crystal & symmetry & case & functional & result \\
\hline
Sr$_{4}$Si$_{4}$C$_{3}$ & P2$_{1}$ & - & DFT (r2SCAN) & ρ 3.29 g/cm^3; formation energy with respect to competing phases 185 meV per atom; E$_{coh}$ per atom 4.64 eV atom⁻¹ \\
Co$_{3}$Ge$_{4}$Si$_{3}$ & Im$\bar{3}$m & (111) surface, NSP calculation & DFT (r2SCAN) & surface formation energy 1.00 J m⁻² \\
GaHfNI & Cmcm & - & r2SCAN+rVV10 & minimum plasma energy over polarizations 0.01 eV; ω$_{p}$,mid/ω$_{p}$,max (principal values) 0.97; fraction of incident solar radiation absorbed by a flat surface 51 %; T$_{vis}$ (daylight, 10 nm thick film) 75 %; −ε′/ε″ (633 nm) 0.00; reflectivity at 633 nm 46 % \\
dimagnesium tricarbide & Pnnm & - & r2SCANh, of the electrons alone, at long wavelengths & refractive index anisotropy (Δn) 0.713; index of refraction (n) 2.237 \\
ZnGa$_{2}$GeP$_{4}$ & I$\bar{4}$ & - & DFT (r2SCAN) & calculated E$_{g}$ 1.22 eV \\
ZnGa$_{2}$SiN$_{4}$ & Pmn2$_{1}$ & - & DFT (r2SCAN) & V/N 10.8 Å³/atom \\
TaBeB & P6$_{3}$/mmc & - & DFT (r2SCAN) & compression modulus 254 GPa \\
Mg$_{2}$HfB$_{6}$ & P6/mmm & - & DFT (r2SCAN) & V/N 9.7 Å³/atom \\